## Si(100)-(2×1) with the dangling bond of each dimer atom saturated by H, band of the bend of CH bonded to two C (the 7th highest in wavenumber of 9 such; one mode per cell) at the reacting site after the step Si-H* + SiPh(OMe)3 → Si-SiPh(OMe)2* + MeOH, computational cell 1.2 nm² in area
DFT-PBEsol results
remark: not checked against measurements; the product may have lower forms
integrated IR absorption intensity per cell, polarised along the surface normal: 0.0 km/mol

## amorphous SiO2 surface with 4.1 OH groups per nm², band of the Si-O stretch of OH bonded to Si (the higher in wavenumber of 2 such; one mode per cell) at the reacting site before the step O-H* + O-HfBr3* → (O)2HfBr2* + HBr (earlier: HfBr4 binds at O-H and loses Br as HBr), computational cell 1.5 nm² in area
DFT-PBEsol results
remark: not checked against measurements; one small patch, and a learned potential made the glass; rough, from few k-points
in-plane IR intensity per cell (x + y): 280 km/mol

## Ru(0001)-(2×2)-O (hcp hollow, 1/4 ML), band of the antisymmetric N-C stretch of CH3 bonded to N (the higher in wavenumber of 2 such; 2 modes per cell) at the reacting site after the step Ti(NMe2)4 → Ti(NMe2)3* + NMe2*, computational cell 1.0 nm² in area
DFT-PBEsol results
remark: not checked against measurements; the product may have lower forms
integrated IR absorption intensity per cell, polarised along the surface normal: 16 km/mol

## β-phase Si3N4 (0001) surface with areal densities of 6.0 NH2/nm² and 6.0 NH/nm², band of the C-H stretch of CH bonded to two C and Ru (4 modes per cell) at the reacting site after the step N-H* + Ru(EtCp)(dmpd) → N-Ru(EtCp)* + Hdmpd (dmpd = 2,4-dimethylpentadienyl), computational cell 1.5 nm² in area
rev-vdW-DF2 results
remark: not checked against measurements; the product may have lower forms
integrated IR absorption intensity per cell, polarised along the surface normal: 3.1 km/mol

## clean (-111) facet of m-HfO2, band of the rock of CH3 bonded to N (mixed with the antisymmetric N-C stretch of CH3 bonded to N; the 3rd highest in wavenumber of 3 such; 5 modes per cell) at the reacting site after the step SiMe2(NMe2)2 → SiMe2(NMe2)* + NMe2*, computational cell 1.3 nm² in area
r2SCAN+rVV10 results
remark: not checked against measurements; the product may have lower forms
integrated IR absorption intensity per cell, polarised along the surface normal: 2.1 km/mol

## amorphous InGaZnO4 surface with 6.9 OH groups per nm², band of the bend of OH bonded to Ga (the lower in wavenumber of 2 such; one mode per cell) at the reacting site before the step O-H* + AlMe3 → O-AlMe2* + CH4, computational cell 1.2 nm² in area
r2SCAN+rVV10 results
remark: not checked against measurements; one small patch, and a learned potential made the glass
integrated IR absorption intensity per cell, polarised along the surface normal: 29 km/mol